Formula & Space group & Theory & Calculated band gap [eV] & observed \\
\hline
InAl2N3 & P3m1, #156 & HSE06 & 2.3 & - \\
cubic Li3Bi & - & HSE06@PBE & 0.8 & band gap = 0.7 eV (thermal gap) \\
In2AlN3 & Imm2, #44 & HSE06@PBE & 1.6 & - \\
rocksalt ZnO & Fm-3m, #225 & LDA & 1.0 & ZnO (P63mc): band gap = 3.25 eV \\